Computed values

compound & symmetry & case & method & remark & result & expt. \\
\hline
CsHPo & Amm2 & - & HISS & - & calculated bandgap 0.00 eV & - \\
CdSb$_{2}$PbO$_{6}$ & R3 & - & DFT-HSE06 & - & calculated bandgap 2.34 eV & - \\
Mg$_{5}$CdTeS$_{2}$Se$_{3}$ & Pmm2 & - & HISS & - & calculated bandgap 1.44 eV & - \\
Mg4SSeTe2 & Amm2, #38 & - & r2SCAN+SOC & - & directional harmonic mean hole mass ⟨1/m$_{h}$*⟩⁻¹ 0.494 m₀ & - \\
cesium rubidium chloride (Cs$_{3}$RbCl$_{4}$) & Cmmm & - & DD-r2SCANH & - & calculated bandgap 8.37 eV & - \\
CsNO$_{2}$ & Cm & - & DFT-PBEsol & - & wavenumber of the lowest-lying optical phonon at the Brillouin zone centre (negative if imaginary) 48.84 cm⁻¹; average high-frequency dielectric constant 2.252; orientationally averaged refractive index in the long-wavelength limit 1.501 & - \\
tantalum ruthenium arsenide (TaRuAs) & F$\bar{4}$3m & - & SCAN+rVV10 & - & directional harmonic mean hole mass ⟨1/m$_{h}$*⟩⁻¹ 0.593 m₀ & - \\
zinc tungsten oxide (ZnWO$_{4}$) & I4$_{1}$/a & - & DFT-r2SCAN & - & average high-frequency dielectric constant 4.653; orientationally averaged refractive index in the long-wavelength limit 2.157; double refraction (n$_{e}$ − n$_{o}$) -0.135 & ZnWO4 (P2/c): refractive index = 2.2 \\
Ba$_{3}$Sr$_{3}$As$_{4}$P$_{2}$ & P$\bar{6}$2m & - & DFT-PBEsol & doubtful: the gap is so narrow that the bands may be inverted & directional harmonic mean hole mass ⟨1/m$_{h}$*⟩⁻¹ 0.603 m₀ & - \\
Sn$_{2}$SSe$_{3}$ & Pmn2$_{1}$ & - & r2SCAN+D3(BJ) & - & lattice constant a 3.784 angstrom; lattice constant b 6.547 angstrom; length of lattice vector c 12.38 angstrom; mass per unit volume 5.486 g/cm^3; mean nearest-neighbour (NN) spacing 2.649 angstrom; average nearest-neighbor distance around Sn (CN = 6) 2.676 angstrom & - \\
InAlBP$_{3}$ & Cm & [010] axis strained uniaxially by +1.2% & DFT-r2SCAN & - & energy difference ΔE with respect to the unstrained lattice 1.144 meV atom⁻¹; axial stress under uniaxial loading (tensile positive) 1.678 GPa & - \\
WCo2Ni & P4/mmm & on the lattice of TiCo2Ni & DFT-PBEsol & - & DOS within ~0.2 eV of E$_{F}$ 0.545 states/eV per atom; Fermi-surface average of v$_{F}$ 2.454 10⁵ m/s; largest atomic spin magnetic moment 0.000 μ_B & - \\
NaAgCdGeSe$_{4}$ & I$\bar{4}$ & [100] axis strained uniaxially by -0.5% & DFT-PBEsol & without LO-TO splitting & highest Γ-point phonon frequency 270 cm⁻¹ & - \\
CoSn$_{4}$ intermetallic & Ccce & constrained to the AuSn$_{4}$ lattice & DFT-r2SCAN & doubtful & calculated bandgap 0.00 eV & - \\
chalcopyrite-type CuPN$_{2}$ & - & - & PET-OMat-S (machine-learned potential) & - & directionally averaged lattice thermal conductivity κ$_{L}$ at 300 K 11.29 W/(m·K); basal-plane (⊥ c) lattice thermal conductivity at T = 300 K 9.701 W/(m·K); phonon thermal conductivity along the c-axis at 300 K 14.48 W/(m·K); Tr(κ$_{L}$)/3 at 300 K with zero isotopic mass variance 11.33 W/(m·K) & - \\
Pt2AgCu3 & P4/mmm & - & MACE-MPA-0 (machine-learned potential) & - & G$_{H}$ 52.46 GPa; E$_{VRH}$ 140.3 GPa; C11 232.5 GPa; C12 80.40 GPa; C13 129.6 GPa; C33 155.0 GPa & - \\
HfTaIn4 & P4/mmm & - & BLYP & - & DOS within ~0.2 eV of E$_{F}$ 0.526 states/eV per atom & - \\
Lu$_{2}$AsTe & R$\bar{3}$m & - & PET-MAD-S 1.6 (machine-learned potential) & without LO-TO splitting & highest Γ-point phonon frequency 199 cm⁻¹ & - \\
Ga$_{3}$BP$_{4}$ & R3m & - & DFT-r2SCAN & - & wavenumber of the lowest-lying optical phonon at the Brillouin zone centre (negative if imaginary) 73.58 cm⁻¹; directionally averaged lattice thermal conductivity κ$_{L}$ at 300 K 24.33 W/(m·K); basal-plane (⊥ c) lattice thermal conductivity at T = 300 K 24.27 W/(m·K); phonon thermal conductivity along the c-axis at 300 K 24.46 W/(m·K); Tr(κ$_{L}$)/3 at 300 K with zero isotopic mass variance 25.41 W/(m·K) & - \\
Ag4SrSb2 & R-3m & - & r2SCAN+SOC & - & DOS within ~0.2 eV of E$_{F}$ 0.128 states/eV per atom & - \\
Mg$_{3}$Sc$_{4}$Al intermetallic & P4/mmm & - & DFT-HSE06 & without LO-TO splitting & highest Γ-point phonon frequency 277 cm⁻¹ & - \\
titanium germanide (TiGe) & P$\bar{6}$m2 & constrained to the SnGe lattice & DFT-r2SCAN & - & wavenumber of the lowest-lying optical phonon at the Brillouin zone centre (negative if imaginary) -224.4 cm⁻¹ & - \\
Ge$_{2}$Si & I$\bar{4}$m2 & - & GFN1-xTB (tight binding) & - & calculated direct band gap 0.398 eV & - \\
Zn2Sn2AsBi3 & C2 & - & DFT (LDA) & - & V/N 30.4 Å³/atom & - \\